DFT results

monoclinic Hf0.5Zr0.5O2 (P21/c), clamped to the polar phase's (011) plane at +2% biaxial strain, in its own lowest orientation, one quasi-random Hf16Zr16O64 cell
functional: HSE06 on r²SCAN+rVV10 geometries
remark: not checked against measurements
energy relative to the polar Pca21 film: 38.0 meV per formula unit

a-In-Ga-O (cation ratio In:Ga = 1:1), In atom (with a share of the trapped electrons; neighbours O at 2.15, 2.18, 2.23 and 2.27 Å; nearest metal In at 2.77 Å; 3.96 Å from the defect) at interstitial H (charge -1; as a hydroxyl; nearest metals Ga at 2.4 Å, In at 2.5 Å, In at 2.6 Å, Ga at 2.6 Å and Ga at 2.8 Å)
functional: HSE06 on r²SCAN geometries
remark: such values missed their lab check, which had only other elements; a learned potential made the glass; it may ionize in a larger cell; metals trap two of the electrons, and in HSE06 such forms are almost never as stable as charge +1; includes a lasting rearrangement of the glass
quadrupole coupling C_Q of ¹¹⁵In: -273 MHz
field-gradient asymmetry η: 0.80

Fe adatom at a close-packed V(110) step
functional: transition-state theory on RPBE with PBEsol's prefactor
remark: the same calculation in r2SCAN+rVV10 missed its lab check on barriers; the adatom is metastable, as it's lower once it enters or rearranges the surface; functionals disagree on its spin
rate per path of descending the step by a hop (25 °C): 1.1e-07 s⁻¹
rate per path of descending the step by a hop (100 °C): 0.00094 s⁻¹
rate per path of descending the step by a hop (250 °C): 29 s⁻¹
rate per path of descending the step by a hop (400 °C): 9100 s⁻¹

CH2CHCHCH2-covered Rh(100), 1.16 nm² cell
functional: rev-vdW-DF2
remark: at best metastable in rev-vdW-DF2; a forced packing, past saturation
work function (4.3 per nm²): 3.95 eV
mean Bader charge per adsorbate (4.3 per nm²): -0.28 e